Simulation summary

YGa4ScN6 (C2/m) / PBEsol (remark: doubtful: the cell and its end members may not have kept one structure) / formation energy referenced to the C2/m phases of Y₅ScN₆ and Ga₅ScN₆ 61.05 meV per atom